DFT results

According to LDA, the (11-20) surface of MoIr (P-6m2) (4.1 Å thick film) has a N(E) within ~0.2 eV of E$_{F}$ of 1.292 states/eV per atom.
In the lab, ZrO2 (phase not stated) shows an electron affinity of 2.5 eV. According to PBEsol, the (100) surface of t-zirconia (8.9 Å thick film) has a CBM depth below vacuum of 2.11 eV.
According to EAM (force field), the (11-20) surface of CoCu$_{2}$ (P-3m1) (3.7 Å thick film) has a surface energy per unit area of 1.94 J m-2.
According to PBE+D3(BJ), CuGaI$_{4}$ (C2/m) has an E$_{f}$ of -0.53 eV/atom.